Simulation summary

Na3Sr2CaIn3O9 (C2), (10-1) surface | r2SCAN | ionization energy: 4.58 eV
ordered SiTe0.25Se1.75 (P2), (100) slab | r2SCAN | ionization energy: 5.64 eV
Rh2LiO4 (P21/c), (001) slab | r2SCAN | ionization energy: 4.97 eV
Cs2LiAlAs2 (Ibam), (010) surface | r2SCAN | ionization energy: 1.34 eV